Simulation summary

* Ga₆Te₃Se₂S, two-dimensional (2D) nanosheet: PBE+D4 (remark: doubtful: it includes the strain energy of another functional's geometry) mixing energy relative to isostructural Ga₂TeSe and Ga₂TeS sheets -0.135 meV/atom